Computed values

According to GGA-PBEsol, B<sub>8</sub>Hf<sub>5</sub>In<sub>2</sub> in No. 187 has a mean specific surface energy of the Wulff polyhedron of 1.06 J m⁻², a Wulff area fraction of the main facet family of 74 %, a flatness of the Wulff polyhedron of 5.46, an elongation ratio of the Wulff shape of 1, an equilibrium crystal shape (ECS) sphericity Ψ of 0.59 and a ΔE<sub>f</sub> (5 nm particle) of -0.720 eV per atom.
At the r2SCAN+rVV10 level, CsHf<sub>6</sub>Se<sub>2</sub>Te<sub>2</sub> in No. 99 shows a mean specific surface energy of the Wulff polyhedron of 0.61 J m⁻², a Wulff area fraction of the main facet family of 57 %, a flatness of the Wulff polyhedron of 3.06, an elongation ratio of the Wulff shape of 1, an equilibrium crystal shape (ECS) sphericity Ψ of 0.74 and a ΔE<sub>f</sub> (5 nm particle) of -0.735 eV per atom.
According to r²SCAN, GeNi<sub>8</sub>Si<sub>12</sub>Zn<sub>3</sub> in No. 216 has a mean specific surface energy of the Wulff polyhedron of 1.39 J m⁻², a Wulff area fraction of the main facet family of 61 %, a flatness of the Wulff polyhedron of 1, an elongation ratio of the Wulff shape of 1, an equilibrium crystal shape (ECS) sphericity Ψ of 0.92 and a ΔE<sub>f</sub> (5 nm particle) of -0.177 eV per atom.
At the r²SCAN level, LiReO4 in P3121 shows a mean specific surface energy of the Wulff polyhedron of 0.22 J m⁻², a flatness of the Wulff polyhedron of 1 and a ΔE<sub>f</sub> (5 nm particle) of -1.952 eV per atom.
At the r2SCAN+rVV10 level, 4H-silver shows a mean specific surface energy of the Wulff polyhedron of 1.25 J m⁻², a Wulff area fraction of the main facet family of 42 %, a flatness of the Wulff polyhedron of 1, an elongation ratio of the Wulff shape of 1, an equilibrium crystal shape (ECS) sphericity Ψ of 0.95 and a ΔE<sub>f</sub> (5 nm particle) of 0.170 eV per atom. When Ag (Fm-3m) is measured, the mean surface energy is 1.13 J/m² (solid-vapor interface).
At the r²SCAN level, beta-O<sub>4</sub>TeV shows a mean specific surface energy of the Wulff polyhedron of 0.48 J m⁻², a Wulff area fraction of the main facet family of 34 %, a flatness of the Wulff polyhedron of 1.24, an elongation ratio of the Wulff shape of 1.7, an equilibrium crystal shape (ECS) sphericity Ψ of 0.83 and a ΔE<sub>f</sub> (5 nm particle) of -1.801 eV per atom.
According to r²SCAN, CoSb<sub>2</sub>Zr<sub>2</sub> in No. 216 has a mean specific surface energy of the Wulff polyhedron of 1.36 J m⁻², a flatness of the Wulff polyhedron of 1, an elongation ratio of the Wulff shape of 1, an equilibrium crystal shape (ECS) sphericity Ψ of 0.97 and a ΔE<sub>f</sub> (5 nm particle) of -0.441 eV per atom.
According to r²SCAN, K2ZnB2O5 in C2/c has a mean specific surface energy of the Wulff polyhedron of 0.37 J m⁻², a Wulff area fraction of the main facet family of 63 %, a flatness of the Wulff polyhedron of 1.17, an elongation ratio of the Wulff shape of 2.18, an equilibrium crystal shape (ECS) sphericity Ψ of 0.80 and a ΔE<sub>f</sub> (5 nm particle) of -2.234 eV per atom.